{"formula": "Ba2HgB2O6", "sg": "R-3m", "case": "at 2.5 GPa", "xc": "DFT-PBE", "average electron effective mass [m₀]": 0.40}
{"formula": "YScGaN3", "sg": "I4mm", "xc": "revPBE", "average electron effective mass [m₀]": 0.16}
{"formula": "tetragonal tungsten(VI) oxide", "sg": "P4/ncc", "case": "+1.5% uniaxial strain along [110]", "experiment": "unstrained WO3 (P21/c): electron mass = 0.9 m_e (298 K, approximate value)", "xc": "DFT-PBEsol", "remark": "doubtful", "average electron effective mass [m₀]": 0.24}
{"formula": "Cs2PbSnCl6", "sg": "P4/mmm", "case": "+3.6% shear strain between [110] and [001]", "xc": "DFT-PBEsol", "average electron effective mass [m₀]": 0.21}
{"formula": "Al3B5N8", "sg": "Pmm2", "xc": "rev-vdW-DF2", "average electron effective mass [m₀]": 0.67}
{"formula": "KO3Br", "sg": "R3m", "xc": "GLLB-SC", "average electron effective mass [m₀]": 0.92}
{"formula": "Mo4S7Se", "sg": "P3m1", "case": "at 3 GPa", "xc": "GLLB-SC", "average electron effective mass [m₀]": 0.58}
{"formula": "CdZn7Te8", "sg": "R3m", "case": "+2% biaxial strain in the (0001) plane", "xc": "DFT-PBE", "average electron effective mass [m₀]": 0.07}